First-principles data

crystal	case	method	remark	¹⁷O quadrupole coupling C_Q (eQV_zz/h) [MHz]	EFG asymmetry parameter η
amorphous InGaZnO4	O atom (bonded to 1 In, 1 Ga and 2 Zn; 3.38 Å from the defect) at an O vacancy holding one H (charge -1; as H on metal; the missing O was bonded to 1 In, 1 Ga and 1 Zn; nearest metals In at 1.9 Å, Ga at 2.1 Å, Zn at 2.1 Å, Ga at 2.8 Å and Ga at 3.2 Å)	r2SCAN meta-GGA	such values missed their lab check; a learned potential made the glass; it may ionize in a larger cell; metals trap two of the electrons, and in HSE06 such forms are almost never as stable as charge +1	-2.14	0.08